DFT results

AlSiSb (P3m1) / DFT-HSE06 / formation energy 0.0 eV/atom
Y4Ru2Zn2BC (Pmma), 2 + 2 superlattice / DFT-HSE06 (remark: doubtful: it includes the strain energy of another functional's geometry) / formation energy -0.4 eV/atom
Nb<sub>2</sub>Cu (I4/mcm) / MS-PBEl (remark: doubtful: it includes the strain energy of another functional's geometry) / formation energy 0.1 eV/atom
Hf<sub>2</sub>Ge (I4/mcm) / DFT-PBEsol / formation energy -0.7 eV/atom
Nb3Ti2Mo2 (R-3m) / DFT-HSE06 / formation energy 0.0 eV/atom
TaWN (P4/nmm) / mBEEF (remark: doubtful: it includes the strain energy of another functional's geometry) / formation energy -0.7 eV/atom
Y3PSbAs (Pmmn), 2 + 2 superlattice / MS1 (remark: doubtful: it includes the strain energy of another functional's geometry) / formation energy -1.5 eV/atom
Pd<sub>6</sub>SeS (C2/m), 2/2 SL / r²SCAN+SOC / formation energy -0.2 eV/atom